Q: What does HSE06 hybrid DFT give for tetragonal NiCu2Ti5 [I4/mmm] (remark: doubtful: the cell and its end members may not have kept one structure)?
A: The energy relative to the composition-weighted average of Ti5Ni3 and Ti5Cu3 in their Im-3m forms is 4.603 meV per atom.